## orthorhombic NbV2W9 in Immm, #71
HSE results
calculated bandgap: 0.00 eV

## hexagonal Te2Se in P63mc, #186, isolated sheet, 2-layer stack
TASK results
remark: doubtful
conduction band minimum below the vacuum level: 5.04 eV

## orthorhombic Ba3Ge4 in Immm, #71, (010) surface, 7.5 Å thick film
r²SCAN results
E_vac − E_F: 3.29 eV

## monoclinic Ti5Ta5W2 in C2/m, #12, neutral W(Ta) (site 3 of 3), 36-atom host supercell, chemical potentials taken from the elemental phases
PET-OMAD-S (machine-learned potential) results
defect formation enthalpy ΔH_f: -0.19 eV